DFT results

## HfZrO4 (P-1), As on O's site, an ordered alloy, on the 2i site with 1 Hf + 2 Zr + 1 O neighbours at a mean 2.20 Å
r2SCAN results
number of unpaired electrons (q = +7): 0.0
number of unpaired electrons (q = +5): 0.0
number of unpaired electrons (q = +3): 0.0
number of unpaired electrons (q = +2): 1
number of unpaired electrons (q = +1): 0.0
number of unpaired electrons (q = -1): 0.0

## luzonite Ga3AlAs4 (P-43m), interstitial Pd, an ordered alloy
r2SCAN results
remark: the spin is unsure; a lower state may be missing
number of unpaired electrons (q = +1): 1
number of unpaired electrons (q = 0): 0.0
on-site magnetic moment of Pd in the +1 charge state, integrated over the PAW sphere: 0.36 μB

## MgZn7Se8 (F-43m), Bi on Se's site, an ordered alloy, on the 16e site with 4 Zn neighbours at a mean 2.47 Å
r2SCAN results
remark: the spin is unsure
number of unpaired electrons (q = +1): 2
number of unpaired electrons (q = 0): 1
number of unpaired electrons (q = -1): 0.0
on-site magnetic moment of Bi in the +1 charge state, integrated over the PAW sphere: 0.80 μB
on-site magnetic moment of Bi in the 0 charge state, integrated over the PAW sphere: 0.39 μB

## zinc-blende ZnS (F-43m), Li on Zn's site
r2SCAN results
number of unpaired electrons (q = 0): 1
number of unpaired electrons (q = -1): 0.0

## monoclinic B4C (Cm), potassium interstitial (K_i)
r2SCAN results
remark: a lower state may be missing
number of unpaired electrons (q = +1): 0.0
number of unpaired electrons (q = 0): 1
on-site magnetic moment of K in the 0 charge state, integrated over the PAW sphere: -0.01 μB

## InAlP2 (P-4m2), Ta on Al's site
r2SCAN results
remark: the spin is unsure
number of unpaired electrons (q = +2): 0.0
number of unpaired electrons (q = +1): 1
number of unpaired electrons (q = 0): 2
on-site magnetic moment of Ta in the +1 charge state, integrated over the PAW sphere: 0.61 μB
on-site magnetic moment of Ta in the 0 charge state, integrated over the PAW sphere: 1.11 μB

## rhombohedral AlLaO3, iron substitutional on aluminum (FeAl)
r2SCAN results
number of unpaired electrons (q = +2): 3
number of unpaired electrons (q = 0): 5
number of unpaired electrons (q = -1): 4
on-site magnetic moment of Fe in the +2 charge state, integrated over the PAW sphere: 2.54 μB
on-site magnetic moment of Fe in the 0 charge state, integrated over the PAW sphere: 4.10 μB
on-site magnetic moment of Fe in the -1 charge state, integrated over the PAW sphere: 3.59 μB

## tetragonal perovskite BaO3Ti, scandium substitutional on titanium (ScTi)
r2SCAN results
remark: the perfect host is probably unstable at 0 K
number of unpaired electrons (q = +1): 0.0
number of unpaired electrons (q = 0): 1
number of unpaired electrons (q = -1): 0.0

## SeZn, manganese substitutional on zinc (MnZn)
r2SCAN results
number of unpaired electrons (q = 0): 5
on-site magnetic moment of Mn in the 0 charge state, integrated over the PAW sphere: 4.37 μB

## tetragonal O4SiZr (I4_1/amd), cerium substitutional on silicon (CeSi)
r2SCAN results
remark: the spin is unsure
number of unpaired electrons (q = +2): 0.0
number of unpaired electrons (q = +1): 1
number of unpaired electrons (q = 0): 0.0
number of unpaired electrons (q = -1): 1
on-site magnetic moment of Ce in the -1 charge state, integrated over the PAW sphere: 0.87 μB

## ordered inverse spinel O4SnZn2 (P4_122), tungsten substitutional on tin (WSn)
r2SCAN results
remark: the spin is unsure
number of unpaired electrons (q = +2): 0.0
number of unpaired electrons (q = +1): 1

## antimonselite (Sb2Se3), ruthenium interstitial (Ru_i)
r2SCAN+rVV10 results
remark: the spin is unsure; a lower state may be missing
number of unpaired electrons (q = +3): 1
number of unpaired electrons (q = +2): 0.0
number of unpaired electrons (q = -2): 0.0
on-site magnetic moment of Ru in the +3 charge state, integrated over the PAW sphere: 0.63 μB